First-principles data

At the r²SCAN level, Ir8Si (Cmmm) (slab: large) shows an adsorption energy of H2O by r2SCAN of -0.62 eV.
At the r²SCAN level, the (0001) facet of CoIr2 (R-3m, rhombohedral) (slab: large) shows an adsorption energy of H2O by r2SCAN of -0.46 eV.